First-principles data

Q: What does r²SCAN give for Hf3TaPt8 (Immm)?
A: The volume is 16.9 Å³/atom.

Task: estimate the HSEsol result for Li2BeCl4 (I-42m).
Answer: elastic constant C33 27.84 GPa, elastic constant C44 11.66 GPa, Poisson's ratio (Hill average) 0.321, longitudinal speed of sound in a polycrystal 3.938 km/s, transverse speed of sound in a polycrystal 2.021 km/s and elastic Debye temperature 243.1 K

Q: What does optB88-vdW give for Ru2YP2 (I4/mmm)?
A: The density of states within about 0.2 eV of the Fermi level is 0.387 states/eV per atom.

Experiment gives SiO2 (amorphous) a bulk modulus of 36 GPa (adiabatic).
Q: What does PBEsol give for silicon dioxide (SiO2) (Pna21)?
A: The bulk modulus is 16 GPa.

Q: What does r²SCAN give for Ga4BP5 (R3m)?
A: The volume is 18.5 Å³/atom.

Q: What does PET-MAD-S 1.6 (machine-learned potential) give for AlGa2N2P (P3m1)?
A: The formation energy is -0.65 eV/atom.

Task: estimate the r²SCAN result for zinc metagermanate (ZnGeO3) (R-3) (fixed ZnHfO3 cell) (remark: without LO-TO splitting).
Answer: highest zone-center phonon 604 cm-1

Task: estimate the PBEsol result for Ta2W3 (R-3m).
Answer: lowest optical phonon at the zone centre (negative if imaginary) 158.2 cm⁻¹

Task: estimate the r²SCAN result for HgCuNaSiSSe3 (P1).
Answer: computed band gap 0.57 eV

Task: estimate the LDA result for ordered Mg0.5Hg0.5O (Pmmn).
Answer: computed band gap 0.00 eV

Task: estimate the mBEEF result for Zn2Au2YMg (P-3m1).
Answer: volume 18.8 Å³/atom

In the lab, La2O3 (P-3m1) shows a band gap of 6.0 eV (approximate).
Q: What does HISS give for La2O3 (R-3)?
A: The computed band gap is 5.61 eV.